Computed values

When diffusion of the interstitial B along the coincidence interface of tetragonal MoSi2(110) with Si-terminated 3C-SiC(111) (4:9 surface unit cells, twist angle 0.1°, in-plane strain in SiC of -2% and -2.3%) is calculated with r2SCAN (remark: this method missed its lab check; an idealized interface), the segregation energy relative to the same defect in bulk MoSi2 (negative = favourable) is -1.50 eV.